crystal; symmetry; case; functional; remark; substitution energy [eV]
hexagonal V₄SnC₂Se; P6̄m2, hexagonal; substitutional phosphorus impurity at the carbon site (P_C), 1 out of 8; PET-MAD-S 1.6 (machine-learned potential); -; 0.32
hexagonal Au-In-Sn compound AuInSn; P6₃mc, hexagonal; substitutional lithium impurity at the gold site (LiAu), 1 out of 8; DFT (r2SCAN); -; -0.13
monoclinic KLaSiSe₄; P2₁, monoclinic; substitutional gallium impurity at the silicon site (GaSi), 1 out of 4; hybrid DFT (HSE06); -; 1.18
orthorhombic Zr-Rh-Pd-Au compound ZrRhPdAu; Pmmm, orthorhombic; substitutional cobalt impurity at the palladium site (CoPd), 1 out of 8; hybrid DFT (HSE06); doubtful: it includes the strain energy of another functional's geometry; 1.55